Computed values

V(110) on CeO2(111) (fluorite structure) by r2SCAN+rVV10 → interfacial spacing d 1.25 Å
Se in place of Si at the interface of C54-TiSi2(010) on Si(001), 0.67×10¹⁴ per cm² by r²SCAN (remark: the contact is strongly strained; an idealized interface; this method failed its lab check) → solute segregation energy ΔE_seg referenced to a bulk-like site in Si -2.25 eV, segregation energy E_seg referenced to C54-TiSi₂ bulk (negative = favors interface) -0.71 eV